Compound & System & Functional & Result \\
\hline
CH3CH(CH3)OH* on PhEt-covered Ru(0001) (1.3 PhEt nm⁻²) & 1.59 nm² cell, PhEt: ethylbenzene & rev-vdW-DF2 & smallest bond length between O of the adsorbate and Ru of the surface 2.33 angstrom; longest C-C bond length in the adsorbate 1.52 angstrom; length of the C–O bond in the adsorbed state 1.46 angstrom \\
H2O adsorbed on a bare RuAl(110) slab & adsorbed as the whole molecule, 1.00 per square nanometre & r2SCAN+rVV10 & shortest O_ads–Ru_surf bond distance 2.30 angstrom; largest Δr(O–H) upon adsorption 0.005 angstrom \\